DFT results

PBEsol + Boltzmann transport with a constant mean free path gives hexagonal PbS$_6$Ta$_3$ [P6$_3$/mcm] (r2SCAN-optimized geometry) (remark: not checked against measurements) a transverse orbital magnetoresistance Δρ/ρ at Bλ = 100 T nm (averaged over three axes) of 1.7 %, a transverse orbital magnetoresistance Δρ/ρ at Bλ = 1000 T nm (averaged over three axes) of 39 %, a three-axis-averaged longitudinal orbital magnetoresistance at Bλ = 100 T·nm of 0.12 % and a three-axis-averaged longitudinal orbital magnetoresistance at Bλ = 1000 T·nm of 0.75 %. r²SCAN predicts that polar orthorhombic (Pca21) Hf0.5Zr0.5O2 with Gd on 3.12% of the cation sites, Ga on 3.12% of the cation sites and compensating vacancies on 1.56% of the O sites (stress-free, one quasi-random Hf15Zr15GdGaO63 cell, single domain, axis 1 the long one and 3 along the polarization as counted from fluorite) (remark: not checked against measurements) has a piezoelectric charge coefficient (d33) of -1.3 pm/V, a piezoelectric charge coefficient (d31) of -3.3 pm/V, a piezoelectric charge coefficient (d32) of -2.2 pm/V, a piezoelectric charge coefficient (d15) of -2.8 pm/V, a piezoelectric charge coefficient (d24) of 10.0 pm/V and a d33,f piezo coefficient of a clamped thin film (c-axis direction) of -2.90 pm/V. GGA-PBEsol predicts that aluminum- and gallium-doped Pca2_1 ZrO$_2$ with the two dopants on 6.25% and 6.25% of the cation sites respectively and 3.12% of the O sites vacant for charge compensation (σ = 0, Zr$_{28}$Al$_2$Ga$_2$O$_{62}$ SQS (one configuration), monodomain, direction 1 = longest axis, direction 3 = +P defined from the fluorite structure) (remark: not checked against measurements; the polar phase is strongly distorted) has an e33 piezoelectric coefficient of -1.26 C/m2, an e31 piezoelectric coefficient of -0.50 C/m2, an e32 piezoelectric coefficient of -1.43 C/m2, an e15 piezoelectric coefficient of -0.09 C/m2 and an e24 piezoelectric coefficient of 0.92 C/m2. r²SCAN gives an O atom (bonded to 2 In, 1 Ga and 1 Zn at 1.99 to 2.30 Å) in low-density non-crystalline InGaZnO$_4$ (mass density 4.75 g/cm³) (pristine structure from quench run 1) (remark: such values missed their lab check; a learned potential made the glass) a ¹⁷O QCC (C_Q) of 2.72 MHz and an electric-field-gradient (EFG) asymmetry η of 0.71. harmonic transition-state theory on RPBE//rev-vdW-DF2 predicts that the reaction Rh(CH2CHCH2)(CO)2* → Rh(CH2CHCH)(CO)2* + H* on Si-terminated MnP-type RhSi(011) (axes b < a < c) (remark: a lower path, on which other bonds change too, may exist) has a log10 of the forward rate constant in s⁻¹ at 200 °C of 2.7, a log10 of the forward rate constant in s⁻¹ at 300 °C of 4.7, a log10 of the forward rate constant in s⁻¹ at 400 °C of 6.1, a log10 of the reverse reaction rate per site in s⁻¹ at unit coverages and 300 °C of 3.3 and a log10 of the reactive sticking probability at 300 °C of -6.3. HSE gives B on Si's site next to F on O's site in α-quartz SiO2 [P3221] (charge -1, spin 1/2, about C1 symmetry, nucleus: O with 2 Si at 1.59 to 1.65 Å, 1.65 Å from the atom with the most spin) (remark: this charge is never the stable one) an integrated p spin density inside the atomic PAW sphere of 0.052 electrons. r²SCAN predicts that cubic CoSi$_2$ [Fm$\bar{3}$m] (fluorite structure, uniaxial compression along [111], other stress components relaxed) has a Young's modulus E in the linear elastic regime of 265 GPa. HISS predicts that N-site O in β-N$_4$Si$_3$ [P6$_3$/m] (N site type: 3 × Si at mean 1.74 Å, spin polarization 1 μB at q = -2 and 0 μB at q = -3, metastable minimum used for q = -3) (remark: it has rearranged away from the named sites; one charge is never the lowest (negative U); such barriers missed their lab check, and real ones can be far lower) has a classical barrier for electron capture at charge state -2 (configuration-coordinate diagram) of 0.02 eV and an electron capture barrier from Marcus theory (initial charge state -2) of 0.01 eV. r²SCAN gives wurtzite AlN with B on 4.17% of the cation sites and Y on 4.17% of the cation sites (stress-free, one quasi-random Al44B2Y2N48 cell) (remark: not checked against measurements) a lattice constant a of 3.115 Å and a cell length c of 4.982 Å. scalar-relativistic Hartree-Fock predicts that an isolated Na⁰–Kr⁰ atom pair (lowest state found, E(AB) − E(A) − E(B)) (remark: not checked against measurements) has an interaction potential at an internuclear distance of 1.8 Å of 5.407 eV, an interaction potential at an internuclear distance of 2 Å of 2.753 eV, an interaction potential at an internuclear distance of 2.2 Å of 1.454 eV, an interaction potential at an internuclear distance of 2.4 Å of 0.820 eV, an interaction potential at an internuclear distance of 2.6 Å of 0.503 eV and an interaction potential at an internuclear distance of 2.8 Å of 0.337 eV. PBEsol ΔSCF on r2SCAN+rVV10 geometries gives a surface Al atom (bonded to 3 N, and to Cl of the adsorbate; level with the adsorbate-free surface's top heavy atom) beside reacted AlMe2Cl (split into CH3AlCl (on Al and N) and CH3 (on Al)) on bare AlN(10-10) (coverage 1.08 per nm²) (remark: its lab check passed, but had no case like this; other products may be lower) an Al 2p3/2 relative binding energy (substrate line set to zero) of 0.61 eV. HSE06 on r2SCAN+rVV10 geometries predicts that wurtzite Al$_{0.75}$Sc$_{0.25}$N with 8.33% Y on the cation sublattice ((0001) film, +3% biaxial strain, one Al$_{32}$Sc$_{12}$Y$_4$N$_{48}$ SQS) (remark: this method missed its lab check) has a calculated bandgap (counting any defect levels) of 3.91 eV. RPBE//rev-vdW-DF2 predicts that ruthenium adatoms on the (0001) face of ruthenium (supercell area of 1.02 nm²) (remark: not checked against measurements; lies above a mixture of thinner and denser layers in rev-vdW-DF2) has an average formation energy per adsorbate at a coverage of 3.9 nm⁻², relative to bulk Ru of 0.89 eV, an average formation energy per adsorbate at a coverage of 5.9 nm⁻², relative to bulk Ru of 0.71 eV, an average formation energy per adsorbate at a coverage of 7.9 nm⁻², relative to bulk Ru of 0.49 eV, an average formation energy per adsorbate at a coverage of 9.8 nm⁻², relative to bulk Ru of 0.43 eV, an average formation energy per adsorbate at a coverage of 11.8 nm⁻², relative to bulk Ru of 0.29 eV and an average formation energy per adsorbate at a coverage of 13.8 nm⁻², relative to bulk Ru of 0.18 eV. B2GP-PLYP-D3(BJ)//ωB97X-D3(BJ) gives the gas-phase ion-pair formation e⁻ + Rh(NH2)(chd) → Rh(chd)⁺ + NH2⁻ + e⁻ (chd: 1,3-cyclohexadiene) (remark: not checked against measurements) a 0 K thermochemical limit for the reaction of 8.73 eV. optB88-vdW//r2SCAN+rVV10 predicts that (ethylcyclopentadienyl)(pyrrolyl)ruthenium adsorbed on pristine Co(0001) (surface cell area 0.84 nm²) (remark: not checked against measurements; crowded by its periodic images; the adsorbed molecule has a nearly broken bond) has a molecular adsorption energy (negative if bound) of -2.78 eV. HSE06 (partly with r2SCAN force constants) + T-matrix and Boltzmann transport predicts that Er on Si's site in 4H-SiC [P63mc] (4H polytype, quasi-cubic (k) Si site, charge -1, no free-carrier scattering, averaged over directions) (remark: the same calculation in r2SCAN missed its lab check on dopants that give free carriers; the defect's scattering is probably a little low; from a small supercell, whose images affect the defect strongly) has a κ$_{ph}$ (T = 300 K, n$_{def}$ = 1 × 10¹⁷ cm⁻³) of 467 W m⁻¹ K⁻¹, a phononic thermal conductivity at 300 K with 1 × 10¹⁸ defects per cubic centimeter of 436 W m⁻¹ K⁻¹, a phonon contribution to the thermal conductivity at 300 K with 1 × 10¹⁹ defects per cm³ of 319 W m⁻¹ K⁻¹ and a lattice thermal conductivity at 300 K for a defect concentration of 1 × 10²⁰ cm⁻³ of 136 W m⁻¹ K⁻¹. HSE06 on r2SCAN geometries gives an O atom (bonded to 2 In and 1 Ga; 3.54 Å from the defect) at interstitial H (charge -1; as a hydroxyl; nearest metals Ga at 2.5 Å, Ga at 2.7 Å, In at 2.8 Å, In at 3.0 Å and Ga at 3.2 Å) in amorphous In-Ga-Zn-O (In:Ga:Zn = 2:3:1) (remark: such values missed their lab check; a learned potential made the glass; it may ionize in a larger cell; metals trap two of the electrons, and in HSE06 such forms are almost never as stable as charge +1) a ¹⁷O QCC (C_Q) of 5.68 MHz. harmonic transition-state theory on r2SCAN+rVV10//rev-vdW-DF2 gives the surface reaction Ti(N(CH$_3$)$_2$)2Cl$_2$(ads) + Al(CH$_3$)$_2$(ads) → Ti(N(CH$_3$)$_2$)2Cl(ads) + Al(CH$_3$)$_2$Cl(ads) on aluminum-terminated Al$_3$Ti(110) (remark: the same calculation in rev-vdW-DF2 missed its lab check on barriers; may include the slab's own magnetism; further bonds break past the saddle) a base-10 logarithm of the per-site forward rate constant in s⁻¹ at 200 °C and unit coverages of 5.9, a base-10 logarithm of the per-site forward rate constant in s⁻¹ at 300 °C and unit coverages of 7.1 and a base-10 logarithm of the per-site forward rate constant in s⁻¹ at 400 °C and unit coverages of 7.8. r2SCAN+rVV10 predicts that the Mo(110) surface carrying 7.2 adsorbed fluorine atoms per nm², with no termination before adsorption (0.84 nm² supercell) has an avg. Bader partial charge, added F on 3 Mo of -0.75 e and a mean F-Mo bond distance for added F coordinated to 3 Mo of 2.253 Å. ωB97M-V/SMD//B3LYP-D4 gives H$_3$O⁺-mediated Sn–O bond hydrolysis in Sn(OH)$_3$–OSn(OH)$_3$ (SnO$_2$ cluster model) in aqueous solution (no further explicit waters, etchant at 1 mol/L, hydrolysis) (remark: this method missed its lab check; includes the metal's uptake of water; the metal may hold too few waters; with so few waters the separated reactants lie too high, so the etchant seems too reactive; forms with a further bridge, which can be much lower, were left out) an E$_{el}$(reactant complex) − E$_{el}$(separated reactants) of -109.6 kJ/mol, an electronic energy of the transition state relative to the separated reactants (Sn-O breaks and H transfer) of -54.6 kJ/mol and a ΔE$_{elec}$ of the product complex vs. separated reactants of -61.9 kJ/mol. r2SCAN-D4//ωB97X-D3(BJ) gives the gas-phase ion-pair formation e⁻ + AsH2(NMe2) → AsH(NMe2)⁺ + H⁻ + e⁻ (remark: not checked against measurements) a 0 K thermochemical limit for the reaction of 8.89 eV. r2SCAN-D4//ωB97X-D3(BJ) predicts that the dissociative attachment process e + MoF$_4$Cl$_2$ → F + MoF$_3$Cl$_2$⁻ in the gas phase (remark: not checked against measurements) has a 0 K thermochemical limit for the reaction of 0.39 eV. GGA-PBEsol gives tetragonal (P42/nmc) ZrO$_2$ doped with Si on 3.12% of the cation sites, plus uncompensated vacancies on 1.56% of the O sites (stress-free, Zr$_{31}$SiO$_{63}$ SQS supercell, one configuration) (remark: the same calculation in r2SCAN+rVV10 missed its lab check) an energy referenced to the polar Pca21 structure of -2.4 meV per formula unit. GGA-PBEsol predicts that the band of the skeletal bend at Zr bonded to Cl and six O (mixed with the Hf-O stretch of O bonded to Hf and two Zr; bend of OH bonded to Hf and Zr; one mode per cell) at the reacting site after the step O-H* + HfCl4 → O-HfCl3* + HCl on ZrO$_2$($\bar{1}$11) (monoclinic, hydroxylated, 4.5 bridging OH/nm²) (1.3 nm² surface cell) (remark: such values missed their lab check in r2SCAN+rVV10; the product may have lower forms) has a harmonic frequency of 639 cm^-1.